{"formula": "Sc7TaMo12O48", "sg": "P1", "xc": "r2SCAN meta-GGA", "calculated band gap [eV]": 0.00}
{"formula": "ZnLaSbO", "sg": "P4/nmm", "xc": "HSE06 hybrid DFT", "calculated band gap [eV]": 0.61}
{"formula": "KPt2S3", "sg": "P-3m1", "xc": "HSE06 hybrid DFT", "calculated band gap [eV]": 2.19}
{"formula": "CdLaPO", "sg": "R-3m", "xc": "HSE06 hybrid DFT", "calculated band gap [eV]": 2.09}
{"formula": "Pd5Co3", "sg": "Cmmm", "xc": "r2SCAN+rVV10", "calculated band gap [eV]": 0.00}
{"formula": "In7AuTe4Se16", "sg": "I-4", "xc": "HSE06 hybrid DFT", "calculated band gap [eV]": 0.47}
{"formula": "Ta5HfHo6N12", "sg": "P-62m", "xc": "r2SCAN meta-GGA", "remark": "4f levels left out", "calculated band gap [eV]": 0.00}
{"formula": "tetragonal thallium indium ditelluride", "sg": "I4/mcm", "xc": "HSE06 hybrid DFT", "calculated band gap [eV]": 1.15, "observed": "band gap = 0.86 eV (indirect)"}
{"formula": "Na2Al2Si3O10·3H2O", "sg": "Cc", "xc": "r2SCAN meta-GGA", "calculated band gap [eV]": 5.30}
{"formula": "CeRbTe2", "sg": "R-3m", "xc": "r2SCAN+rVV10", "calculated band gap [eV]": 1.01}
{"formula": "Cd2MgO3", "sg": "Cmc2_1", "xc": "HSE06 hybrid DFT", "calculated band gap [eV]": 2.28}
{"formula": "ordered Rb0.75Na0.25NbP2O8", "sg": "P1", "xc": "HSE06 hybrid DFT", "calculated band gap [eV]": 4.42}
{"formula": "wurtzite-stannite SnHgAg2S4", "xc": "r2SCAN+rVV10", "calculated band gap [eV]": 0.35, "observed": "band gap = 1.32 eV (wurtzite-stannite)"}
{"formula": "FeAsTe", "sg": "P2_1/c", "case": "start: r²SCAN", "xc": "GW (G0W0@r2SCAN)", "calculated band gap [eV]": 0.99}
{"formula": "Sr2CN2Cl2", "sg": "C2/m", "xc": "HSE06 hybrid DFT", "calculated band gap [eV]": 5.54}
{"formula": "Zr2Ba3O7", "sg": "I4/mmm", "xc": "an optimally tuned hybrid with spin-orbit coupling", "calculated band gap [eV]": 5.34}